Within DFT-r2SCAN, Sc$_{3}$Zr$_{2}$Sn$_{3}$ [P6$_{3}$/mcm] is found to have a volumetric mass density of 5.99 g/cm^3, a decomposition energy ΔE$_{d}$ (compound minus competing phases) of 22 meV per atom, a cohesive energy per atom of 4.84 eV per atom and an electronic DOS g(E$_{F}$) of 0.82 per eV per atom.

AuNi<sub>3</sub>N [Pm-3m, cubic] was studied in OFR2, where its volumetric mass density equals 11.82 g/cm^3 and its electronic DOS g(E$_{F}$) equals 0.94 per eV per atom.

Within DFT-r2SCAN, RbHf2TaN4 [P-6m2] is found to have a volumetric mass density of 10.68 g/cm^3, a decomposition energy ΔE$_{d}$ (compound minus competing phases) of 58 meV per atom and a cohesive energy per atom of 6.53 eV per atom.

TiTaN [P2$_{1}$/m] was studied in DFT-r2SCAN, where its volumetric mass density equals 10.49 g/cm^3, its decomposition energy ΔE$_{d}$ (compound minus competing phases) equals 47 meV per atom, its cohesive energy per atom equals 7.07 eV per atom and its electronic DOS g(E$_{F}$) equals 0.25 per eV per atom.

Within DFT-r2SCAN, PrTaO$_{4}$ (praseodymium orthotantalate) [P2$_{1}$/c] is found to have a volumetric mass density of 7.94 g/cm^3 and a decomposition energy ΔE$_{d}$ (compound minus competing phases) of 14 meV per atom.

Within DFT-r2SCAN, BeRh2O4 [Fd-3m] is found to have a volumetric mass density of 6.90 g/cm^3 and a cohesive energy per atom of 5.06 eV per atom.

Within DFT-r2SCAN, TmMg$_{2}$ [P4/nmm] is found to have a volumetric mass density of 4.79 g/cm^3.

Within DFT-r2SCAN, Fe2P-type dimanganese phosphide is found to have a volumetric mass density of 6.26 g/cm^3, a decomposition energy ΔE$_{d}$ (compound minus competing phases) of 13 meV per atom, a cohesive energy per atom of 3.82 eV per atom and an electronic DOS g(E$_{F}$) of 0.48 per eV per atom. When Mn2P (P-62m) is measured, the density is 6.333 g/cm³ (X-ray).

BiW$_{2}$Se$_{3}$SBr$_{2}$Cl [P1] was studied in DFT-r2SCAN, where its volumetric mass density equals 6.51 g/cm^3, its decomposition energy ΔE$_{d}$ (compound minus competing phases) equals 30 meV per atom and its cohesive energy per atom equals 4.03 eV per atom.

Li$_{2}$O (lithium oxide) [P$\bar{3}$1m] was studied in DFT-r2SCAN, where its volumetric mass density equals 1.80 g/cm^3, its decomposition energy ΔE$_{d}$ (compound minus competing phases) equals 136 meV per atom and its cohesive energy per atom equals 3.84 eV per atom. Experiment gives Li2O (Fm-3m) a density of 2.013 g/cm³ (298 K) and a cohesive energy of 278.83 kcal/mol (single crystal, atomization enthalpy at 298.15 K).

KBa$_{23}$Co$_{7}$O$_{36}$(NO$_{4}$) [C2] was studied in r2SCAN+U, where its volumetric mass density equals 5.76 g/cm^3 and its decomposition energy ΔE$_{d}$ (compound minus competing phases) equals 15 meV per atom.

ScAu$_{3}$Zn$_{2}$ [P$\bar{3}$m1] was studied in DFT-r2SCAN, where its volumetric mass density equals 12.46 g/cm^3, its decomposition energy ΔE$_{d}$ (compound minus competing phases) equals 39 meV per atom, its cohesive energy per atom equals 3.37 eV per atom and its electronic DOS g(E$_{F}$) equals 0.39 per eV per atom.

CsScO$_{2}$ [Pbca] was studied in DFT-r2SCAN, where its volumetric mass density equals 4.23 g/cm^3, its decomposition energy ΔE$_{d}$ (compound minus competing phases) equals -23 meV per atom and its cohesive energy per atom equals 5.52 eV per atom.

Within DFT-r2SCAN, CuTi$_{31}$N$_{32}$ [Pm$\bar{3}$m] (nonmagnetic calculation) is found to have a volumetric mass density of 5.46 g/cm^3, a cohesive energy per atom of 6.59 eV per atom and an electronic DOS g(E$_{F}$) of 0.385 per eV per atom.

NiIn$_{3}$ [I4/mmm] was studied in DFT-r2SCAN, where its volumetric mass density equals 7.75 g/cm^3, its decomposition energy ΔE$_{d}$ (compound minus competing phases) equals 18 meV per atom, its cohesive energy per atom equals 3.10 eV per atom and its electronic DOS g(E$_{F}$) equals 0.34 per eV per atom.

HfGe$_{7}$Se$_{16}$ [P$\bar{4}$] was studied in r2SCAN+rVV10, where its volumetric mass density equals 4.90 g/cm^3, its decomposition energy ΔE$_{d}$ (compound minus competing phases) equals 63 meV per atom and its cohesive energy per atom equals 3.66 eV per atom.

RhPd$_{2}$As$_{6}$ [Pbca] was studied in DFT-r2SCAN, where its volumetric mass density equals 7.84 g/cm^3, its decomposition energy ΔE$_{d}$ (compound minus competing phases) equals 31 meV per atom, its cohesive energy per atom equals 3.82 eV per atom and its electronic DOS g(E$_{F}$) equals 0.38 per eV per atom.

Within DFT-r2SCAN, Pt$_{3}$Ge [I4/mcm] is found to have a volumetric mass density of 17.87 g/cm^3, a decomposition energy ΔE$_{d}$ (compound minus competing phases) of 14 meV per atom, a cohesive energy per atom of 5.52 eV per atom and an electronic DOS g(E$_{F}$) of 0.17 per eV per atom.

Within DFT-r2SCAN, K4MgWN4 [I222] is found to have a volumetric mass density of 3.75 g/cm^3, a decomposition energy ΔE$_{d}$ (compound minus competing phases) of 45 meV per atom and a cohesive energy per atom of 3.76 eV per atom.

Within r2SCAN+rVV10, LiCoGa$_{2}$ [Fm$\bar{3}$m] is found to have a volumetric mass density of 7.01 g/cm^3, a decomposition energy ΔE$_{d}$ (compound minus competing phases) of 61 meV per atom, a cohesive energy per atom of 3.40 eV per atom and an electronic DOS g(E$_{F}$) of 0.50 per eV per atom.

Ba$_{2}$TiO$_{4}$ (barium orthotitanate) [I4/mmm] was studied in r2SCAN+rVV10, where its volumetric mass density equals 6.06 g/cm^3, its decomposition energy ΔE$_{d}$ (compound minus competing phases) equals -10 meV per atom and its cohesive energy per atom equals 6.30 eV per atom. Measurements on Ba2TiO4 (P21/c) find a density of 5.3 g/cm³ (pycnometric).

Ni$_{2}$Pd$_{3}$ [C2/c] was studied in DFT-r2SCAN, where its volumetric mass density equals 10.78 g/cm^3, its decomposition energy ΔE$_{d}$ (compound minus competing phases) equals 47 meV per atom, its cohesive energy per atom equals 4.29 eV per atom and its electronic DOS g(E$_{F}$) equals 0.87 per eV per atom.

Within DFT-r2SCAN, PaV$_{2}$Ge$_{2}$C [P4/mmm] is found to have a volumetric mass density of 9.10 g/cm^3, a decomposition energy ΔE$_{d}$ (compound minus competing phases) of 17 meV per atom, a cohesive energy per atom of 5.75 eV per atom and an electronic DOS g(E$_{F}$) of 0.52 per eV per atom.

Within DFT-r2SCAN, MnRu$_{3}$ [P6$_{3}$/mmc] is found to have a volumetric mass density of 11.03 g/cm^3, a decomposition energy ΔE$_{d}$ (compound minus competing phases) of 35 meV per atom, a cohesive energy per atom of 5.56 eV per atom and an electronic DOS g(E$_{F}$) of 0.71 per eV per atom.